Computed values

- cubic perovskite caesium calcium hydride, Li_i× center, supercell size: 40 atoms: PBEsol calculated widest gap near the Fermi level 2.816 eV, calculated gap between filled and empty levels 0.000 eV
- V8MoW3Ni4 [I4/mmm]: r2SCAN+rVV10 density of states within about 0.4 eV of the Fermi level 1.139 states/eV per atom